Simulation summary

Compound & Space group & Theory & Mean atomic volume [Å^3/atom] \\
\hline
Y3AlHf2N4 (yttrium aluminum hafnium nitride) & Cm & rVV10 & 15.9 \\